Computed values

Ba3CaCo2O8 (P-3m1, No. 164)
functional: DFT-HSE06
highest Co on-site moment magnitude within atom-centered spheres: 3.04 μB
highest O on-site moment magnitude within atom-centered spheres: 0.45 μB

La6Ru2RhPt (R3)
functional: DFT-r2SCAN
real part ε1 of the complex permittivity for 633 nm light: 3.3
absorptive part ε2 of the complex permittivity for 633 nm light: 20

K2USnO6 (Fm-3m)
functional: r2SCAN shifted to the HSE06 gap + SOC
long-wavelength refractive index: 1.98
high-frequency dielectric constant ε∞: 3.92
refractive index at 589 nm: 2.03
Abbe value: 24
direct absorption onset at α = 1 μm⁻¹: 3.56 eV
calculated E_onset − Eg: 0.12 eV

Zr3C2 (Fddd)
functional: DFT-r2SCAN
400–700 nm absorption cross section per volume of a sphere in water in the small-particle limit: 17 μm²/μm³
700–1350 nm absorption cross section per volume of a sphere in water in the small-particle limit: 6.8 μm²/μm³

Ba4Pt2Au (I-42d, No. 122)
functional: DFT-r2SCAN
mean Bader charge on barium atoms: 1.17 e
mean Bader charge on platinum atoms: -1.68 e
mean Bader charge on gold atoms: -1.31 e

lithium triniobate (Cm, No. 8)
functional: r2SCAN shifted to the HSE06 gap
n (λ = 589 nm, E at 4° to a): 2.06
refractive index nb at 589 nm: 2.14
refractive index at 589 nm nearly normal to the ab plane: 2.27

Ba3Rh7Zn2 (R-3m, No. 166)
functional: DFT-r2SCAN
imaginary part of the dielectric constant due to interband transitions at 3 eV: 12
imaginary part of the dielectric constant due to interband transitions at 5 eV: 6.6

CaRhGa3 (I4mm)
functional: DFT-r2SCAN
first-neighbor distance r(Rh–Ga): 2.42 Å
first-neighbor distance r(Ca–Ga): 3.17 Å

CrGe2F6 (C2/c, No. 15)
functional: r2SCAN+U+rVV10
m*_DOS (electrons): 10 m₀
effective density of states in the conduction band at room temperature: 8e+20 per cm³
energy separation to the next conduction band of the same spin: 0.00 eV
effective mass (holes): 48 m₀
m*_DOS,h: 14 m₀
effective valence band density of states (300 K): 1.4e+21 per cm³

Sr5Al6 (P-6m2, No. 187)
functional: DFT-r2SCAN
11 component of the elastic stiffness tensor in Voigt notation: 70.1 GPa
12 component of the elastic stiffness tensor in Voigt notation: 18.6 GPa
13 component of the elastic stiffness tensor in Voigt notation: 19.7 GPa
33 component of the elastic stiffness tensor in Voigt notation: 72.8 GPa
44 component of the elastic stiffness tensor in Voigt notation: 17.5 GPa

TiZn2In (P4/mmm)
functional: DFT-r2SCAN
EFG Vzz (Ti): -0.34 ×10²¹ V/m²
ηQ(Ti): 0.00
magnitude of the Ti quadrupole coupling constant: 2.02 MHz
highest Ti NQR frequency: 0.433 MHz
EFG Vzz (Zn): 4.55 ×10²¹ V/m²
ηQ(Zn): 0.13

CaHgF6 (R-3, No. 148)
functional: DFT-r2SCAN
m*_DOS (electrons): 6.6 m₀
effective density of states in the conduction band at room temperature: 4.2e+20 per cm³
energy separation to the next conduction band of the same spin: 0.00 eV
energy of the opposite-spin conduction band minimum above the CBM: 4.58 eV
effective mass (holes): 10 m₀
m*_DOS,h: 13 m₀

Y11Pt4Ga9 (Cmmm, No. 65)
functional: DFT-r2SCAN
Y 4d PDOS per atom integrated over occupied states: 2.1
yttrium 4d band centre (filled states only, Fermi level at zero): -2.48 eV
Pt 5d PDOS per atom integrated over occupied states: 8.9
platinum 5d band centre (filled states only, Fermi level at zero): -3.85 eV
Ga 4s PDOS per atom integrated over occupied states: 1.2
gallium 4s band centre (filled states only, Fermi level at zero): -6.37 eV

TiRhCu (C2/c, No. 15)
functional: DFT-r2SCAN
Ti 3d PDOS per atom integrated over occupied states: 2.8
titanium 3d band centre (filled states only, Fermi level at zero): -2.36 eV
Rh 4d PDOS per atom integrated over occupied states: 8.3
rhodium 4d band centre (filled states only, Fermi level at zero): -2.99 eV
Cu 3d PDOS per atom integrated over occupied states: 9.7
copper 3d band centre (filled states only, Fermi level at zero): -3.16 eV

Ni3Al2 (P6_3/mmc, No. 194)
functional: DFT-r2SCAN
mean Bader charge on nickel atoms: -1.25 e
mean Bader charge on aluminum atoms: 1.87 e

BaMgAsF (P4/nmm, No. 129)
functional: r2SCAN shifted to the HSE06 gap
index of refraction at 589 nm for light polarized perpendicular to the c-axis: 2.67
index of refraction along c at a wavelength of 589 nm: 2.55

calcium metagermanate (R-3, No. 148)
functional: DFT-r2SCAN
E_above_hull: 83 meV/atom
E_coh per atom: 5.35 eV per atom
calculated density: 4.61 g/cm^3
lab value: CaGeO3 (perovskite, Pnma): density 5.17 g/cm³

Ni5Pt6Ge (Immm, No. 71)
functional: DFT-r2SCAN
mean Bader charge on nickel atoms: 0.43 e
mean Bader charge on platinum atoms: -0.48 e
mean Bader charge on germanium atoms: 0.73 e

C10H8O2 (P2_1, No. 4)
functional: r2SCAN+rVV10
44 component of the elastic stiffness tensor in Voigt notation: 11.0 GPa
55 component of the elastic stiffness tensor in Voigt notation: 8.8 GPa
66 component of the elastic stiffness tensor in Voigt notation: 6.7 GPa
15 component of the elastic stiffness tensor in Voigt notation: -0.2 GPa
25 component of the elastic stiffness tensor in Voigt notation: -2.5 GPa
35 component of the elastic stiffness tensor in Voigt notation: -3.2 GPa

Ba2CuGa2 (C2/m, No. 12)
functional: DFT-r2SCAN
shortest Ga–Ga bond length: 2.46 Å
first-neighbor distance r(Cu–Ga): 2.50 Å
first-neighbor distance r(Ba–Cu): 3.29 Å
first-neighbor distance r(Ba–Ga): 3.31 Å

NaSrPS4 (P2_1/m, No. 11)
functional: r2SCAN+rVV10 shifted to the HSE06 gap
long-wavelength refractive index: 2.08
high-frequency dielectric constant ε∞: 4.31
refractive index at 589 nm: 2.14
zero-frequency electronic birefringence Δn(0): 0.040
double refraction for 589 nm light: 0.046
Abbe value: 22

CuAu5Ga2 (Pbam)
functional: DFT-r2SCAN
enthalpy of formation: -0.1 eV per atom

Rb3HI2 (P-3m1, No. 164)
functional: DFT-HSE06
calculated smallest direct band-gap energy Eg,dir: 4.53 eV
calculated electronic band gap Eg with SOC included: 4.31 eV
calculated min. direct gap (incl. SOC): 4.46 eV

TlBa2PrCu2O7 (P4/mmm, No. 123)
functional: DFT-r2SCAN
m*_DOS (electrons): 2.4 m₀
effective density of states in the conduction band at room temperature: 9.4e+19 per cm³
energy separation to the next conduction band of the same spin: 0.00 eV
effective mass (holes): 0.56 m₀
m*_DOS,h: 3.0 m₀
effective valence band density of states (300 K): 1.3e+20 per cm³